DFT results

DD-r²SCANH run on C14H14Cl2N2O4Pt (C2/c, no. 15), at p = 4.5 GPa finished: calculated band gap = 4.5 eV
MACE-MPA-0 (machine-learned potential) run on Nb2NiCo3 (R-3m) finished: modulus of rigidity (Hill average) = 79.03 GPa, polycrystalline Young's modulus (Hill) = 213.2 GPa, elastic stiffness c11 = 362.8 GPa, elastic stiffness c12 = 200.1 GPa, elastic stiffness c13 = 168.2 GPa, elastic stiffness c33 = 323.3 GPa